Simulation summary

[DFT (r2SCAN)] ZnPtLaGe2 in P4/nmm: electric field gradient V_zz at La = 7.56 ×10²¹ V/m², La quadrupolar asymmetry parameter η_Q = 0.00, magnitude of the La quadrupole coupling constant = 37.6 MHz, highest La NQR frequency = 8.07 MHz, electric field gradient V_zz at Zn = -3.51 ×10²¹ V/m², Zn quadrupolar asymmetry parameter η_Q = 0.00